{"formula": "amorphous InGaZnO₄", "case": "Ga atom (bonded to 4 O; 3.57 Å from the defect) at an O vacancy (charge 0; the missing O was bonded to 1 Ga and 2 Zn; nearest metals Ga at 1.5 Å, Zn at 1.5 Å, Zn at 2.2 Å, Ga at 3.2 Å and Ga at 3.6 Å)", "xc": "HSE06 on r²SCAN geometries", "remark": "such values missed their lab check; a learned potential made the glass", "NQCC C_Q for Ga-71 [MHz]": 21.9}